SrAu4Sn in F-43m | PET-OMat-S (machine-learned potential) | shear modulus (Hill average) 14.06 GPa | Young's modulus (Hill average) 39.77 GPa | elastic constant C11 90.03 GPa | elastic constant C12 70.44 GPa | elastic constant C44 17.92 GPa | Poisson's ratio (Hill average) 0.414
Fe3Se in Cmcm, #63 | MACE-MPA-0 (machine-learned potential) | shear modulus (Hill average) 30.92 GPa | Young's modulus (Hill average) 82.64 GPa | Poisson's ratio (Hill average) 0.336 | longitudinal speed of sound in a polycrystal 3.998 km/s | transverse speed of sound in a polycrystal 1.985 km/s | elastic Debye temperature 281.8 K
SrBa2PbTe4 in P2/m | SevenNet-l3i5 (machine-learned potential) | shear modulus (Hill average) 14.34 GPa | Young's modulus (Hill average) 36.96 GPa | Poisson's ratio (Hill average) 0.288 | longitudinal speed of sound in a polycrystal 2.948 km/s | transverse speed of sound in a polycrystal 1.608 km/s | elastic Debye temperature 155.6 K
AlO6ScTi2 in R3, #146 | SevenNet-l3i5 (machine-learned potential) | shear modulus (Hill average) 69.63 GPa | Young's modulus (Hill average) 186.9 GPa | elastic constant C11 306.2 GPa | elastic constant C12 166.5 GPa | elastic constant C13 139.0 GPa | elastic constant C33 280.3 GPa
AgLi2Sc in Fm-3m, #225 | SevenNet-l3i5 (machine-learned potential) | shear modulus (Hill average) 7.66 GPa | Young's modulus (Hill average) 21.74 GPa | elastic constant C11 45.30 GPa | elastic constant C12 44.67 GPa | elastic constant C44 24.04 GPa | Poisson's ratio (Hill average) 0.419
CdMgS2 in P4/mmm, #123, with the lattice vectors of MgCdSe2 | LDA | shear modulus (Hill average) 29.50 GPa | Young's modulus (Hill average) 72.90 GPa | elastic constant C11 92.49 GPa | elastic constant C12 11.92 GPa | elastic constant C13 33.29 GPa | elastic constant C33 71.50 GPa
Hg5LaSr4 in P4/mmm, #123 | MACE-MPA-0 (machine-learned potential) | shear modulus (Hill average) 17.59 GPa | Young's modulus (Hill average) 44.30 GPa | elastic constant C11 50.52 GPa | elastic constant C12 21.52 GPa | elastic constant C13 20.40 GPa | elastic constant C33 50.67 GPa
Ni5Si in Cmmm, #65 | PET-OMat-S (machine-learned potential) | shear modulus (Hill average) 81.20 GPa | Young's modulus (Hill average) 215.6 GPa | Poisson's ratio (Hill average) 0.327 | longitudinal speed of sound in a polycrystal 6.172 km/s | transverse speed of sound in a polycrystal 3.126 km/s | elastic Debye temperature 473.3 K
BiPd2 in Cmc21, #36, with the lattice vectors of Pd2Sb | MACE-MPA-0 (machine-learned potential) | shear modulus (Hill average) 24.45 GPa | Young's modulus (Hill average) 69.83 GPa | Poisson's ratio (Hill average) 0.428 | longitudinal speed of sound in a polycrystal 3.885 km/s | transverse speed of sound in a polycrystal 1.376 km/s | elastic Debye temperature 177.4 K
Ag3NiPt2 in C2/m, #12 | EAM (force field) | shear modulus (Hill average) 56.05 GPa | Young's modulus (Hill average) 151.8 GPa | Poisson's ratio (Hill average) 0.354 | longitudinal speed of sound in a polycrystal 4.157 km/s | transverse speed of sound in a polycrystal 1.977 km/s | elastic Debye temperature 269.0 K
LuNbO4 in I41/amd | SevenNet-l3i5+D3(BJ) (machine-learned potential) | shear modulus (Hill average) 28.48 GPa | Young's modulus (Hill average) 79.82 GPa | elastic constant C11 228.5 GPa | elastic constant C12 92.33 GPa | elastic constant C13 82.34 GPa | elastic constant C33 243.4 GPa
Ag3GaSr4 in Pmm2, #25, with the lattice vectors of Sr4Zn3Ga | PET-MAD-S 1.6 (machine-learned potential) | shear modulus (Hill average) 15.03 GPa | Young's modulus (Hill average) 39.49 GPa | Poisson's ratio (Hill average) 0.314 | longitudinal speed of sound in a polycrystal 3.341 km/s | transverse speed of sound in a polycrystal 1.739 km/s | elastic Debye temperature 184.3 K
Cu3Ta in Pmmn, #59 | MACE-MPA-0 (machine-learned potential) | shear modulus (Hill average) 59.47 GPa | Young's modulus (Hill average) 160.8 GPa | highest zone-centre vibration of the computed cell 208.5 cm⁻¹ | Poisson's ratio (Hill average) 0.352 | longitudinal speed of sound in a polycrystal 4.768 km/s | transverse speed of sound in a polycrystal 2.276 km/s
Co2NiW in P4/mmm, #123 | SevenNet-0 (machine-learned potential) | shear modulus (Hill average) 88.12 GPa | Young's modulus (Hill average) 237.8 GPa | elastic constant C11 342.0 GPa | elastic constant C12 210.3 GPa | elastic constant C13 228.4 GPa | elastic constant C33 350.1 GPa
CoRu3Ti3W in P4mm, #99 | MACE-MPA-0 (machine-learned potential) | shear modulus (Hill average) 81.38 GPa | Young's modulus (Hill average) 219.1 GPa | elastic constant C11 354.5 GPa | elastic constant C12 147.1 GPa | elastic constant C13 203.8 GPa | elastic constant C33 318.5 GPa
disodium oxide (Na2O) in P42/mnm, #136 | MACE-MPA-0 (machine-learned potential) | shear modulus (Hill average) 14.82 GPa | Young's modulus (Hill average) 38.45 GPa | elastic constant C11 35.76 GPa | elastic constant C12 31.14 GPa | elastic constant C13 19.46 GPa | elastic constant C33 80.64 GPa
AuCo4Tb in F-43m, #216 | PET-OMat-S (machine-learned potential) | shear modulus (Hill average) 48.68 GPa | Young's modulus (Hill average) 130.5 GPa | elastic constant C11 195.8 GPa | elastic constant C12 106.6 GPa | elastic constant C44 51.62 GPa | Poisson's ratio (Hill average) 0.341
BaLaFeSnO6 in Pc | r²SCAN (remark: not the ground state) | shear modulus (Hill average) 76.04 GPa | Young's modulus (Hill average) 197.1 GPa | largest spin moment on one atom 4.043 μB | Poisson's ratio (Hill average) 0.296 | longitudinal speed of sound in a polycrystal 6.184 km/s | transverse speed of sound in a polycrystal 3.329 km/s
SeSiTi in P4/nmm, #129 | PBEsol | shear modulus (Hill average) 87.98 GPa | Young's modulus (Hill average) 212.8 GPa | elastic constant C11 249.3 GPa | elastic constant C12 83.72 GPa | elastic constant C13 76.62 GPa | elastic constant C33 155.5 GPa
HgN2Sn in I-42d, #122 | MACE-MPA-0 (machine-learned potential) | shear modulus (Hill average) 33.99 GPa | Young's modulus (Hill average) 92.51 GPa | elastic constant C11 137.1 GPa | elastic constant C12 97.35 GPa | elastic constant C13 97.36 GPa | elastic constant C33 139.6 GPa
Al8AsSb7 in Fmm2, #42 | PET-OMAD-S+D3(BJ) (machine-learned potential) | shear modulus (Hill average) 28.94 GPa | Young's modulus (Hill average) 74.13 GPa | Poisson's ratio (Hill average) 0.281 | Vickers hardness (empirical estimate) 4.369 GPa | longitudinal speed of sound in a polycrystal 4.681 km/s | transverse speed of sound in a polycrystal 2.584 km/s
As3Ga4Sb in P63mc, #186, with the lattice vectors of Ga4SbP3 | GFN1-xTB (tight binding) | shear modulus (Hill average) 27.03 GPa | Young's modulus (Hill average) 72.43 GPa | elastic constant C11 115.0 GPa | elastic constant C12 60.68 GPa | elastic constant C13 46.15 GPa | elastic constant C33 141.6 GPa
Ga2MoO8Sb in Cmmm, #65 | PET-OMat-S (machine-learned potential) (remark: not the ground state) | shear modulus (Hill average) 92.44 GPa | Young's modulus (Hill average) 237.8 GPa | Poisson's ratio (Hill average) 0.286 | longitudinal speed of sound in a polycrystal 7.142 km/s | transverse speed of sound in a polycrystal 3.909 km/s | elastic Debye temperature 581.8 K
HfSTe in F-43m, #216 | PBEsol | shear modulus (Hill average) 19.34 GPa | Young's modulus (Hill average) 49.81 GPa | elastic constant C11 61.55 GPa | elastic constant C12 27.87 GPa | elastic constant C44 21.21 GPa | Poisson's ratio (Hill average) 0.288
Cu2HgS2Se2Ti in Fmm2, #42 | SevenNet-0 (machine-learned potential) | shear modulus (Hill average) 15.13 GPa | Young's modulus (Hill average) 41.58 GPa | Poisson's ratio (Hill average) 0.374 | longitudinal speed of sound in a polycrystal 3.679 km/s | transverse speed of sound in a polycrystal 1.651 km/s | elastic Debye temperature 196.9 K
NaO9Rb2Ta3 in P-3m1, #164, with the lattice vectors of K2NaTa3O9 | PBEsol | shear modulus (Hill average) 130.9 GPa | Young's modulus (Hill average) 327.8 GPa | elastic constant C11 389.5 GPa | elastic constant C12 122.0 GPa | elastic constant C13 152.4 GPa
LaNiCuSi2 in P4/nmm | SevenNet-0 (machine-learned potential) | shear modulus (Hill average) 35.66 GPa | Young's modulus (Hill average) 96.87 GPa | elastic constant C11 155.0 GPa | elastic constant C12 83.55 GPa | elastic constant C13 96.42 GPa | elastic constant C33 164.8 GPa
Ag2ZnSiSSe3 in Cm, on the lattice of Ag2CdSiSSe3 | MACE-MPA-0 (machine-learned potential) | shear modulus (Hill average) 15.34 GPa | Young's modulus (Hill average) 40.50 GPa | Poisson's ratio (Hill average) 0.320 | longitudinal speed of sound in a polycrystal 3.525 km/s | transverse speed of sound in a polycrystal 1.815 km/s | elastic Debye temperature 204.9 K
tritin octafluoride (Sn3F8) in P21/c, #14 | r2SCAN+rVV10 | shear modulus (Hill average) 18.12 GPa | Young's modulus (Hill average) 45.76 GPa | Poisson's ratio (Hill average) 0.263
Cd4SSe2Te in R3m, #160 | PET-MAD-S 1.6 (machine-learned potential) | shear modulus (Hill average) 15.42 GPa | Young's modulus (Hill average) 41.67 GPa | elastic constant C11 71.10 GPa | elastic constant C12 35.84 GPa | elastic constant C13 31.90 GPa | elastic constant C33 77.55 GPa
KZnCoH6 in P312, on the lattice of RbZnCoH6 | PBEsol | shear modulus (Hill average) 14.78 GPa | Young's modulus (Hill average) 38.47 GPa | elastic constant C11 87.58 GPa | elastic constant C12 33.68 GPa | elastic constant C13 7.42 GPa
I6KSc2 in P-31m, #162 | PET-OMat-S (machine-learned potential) | shear modulus (Hill average) 5.49 GPa | Young's modulus (Hill average) 13.92 GPa | elastic constant C11 22.19 GPa | elastic constant C12 7.32 GPa | elastic constant C13 4.61 GPa | elastic constant C33 15.20 GPa